Computed values

HSE06-D3(BJ)//r2SCAN+rVV10 predicts that the reaction BH2* + H* → BH* + H2(g) (elimination from an adsorbed fragment; the group's H leaves with the other site's H) at neighbouring atoms of two dimers in one row (Ge-BH2 and Ge-H) on 2×1-reconstructed Si(001), otherwise H-terminated (2.36 nm² surface cell) (remark: not checked against measurements; other bonds change too; the path's product lies well above the lowest; the surface rearranged as it relaxed) has a reaction energy ΔE_r to the isolated products of 2.17 eV, a ΔE_r to the adsorbed product state, prior to desorption of 2.07 eV and an E_des of the gaseous product of 0.09 eV.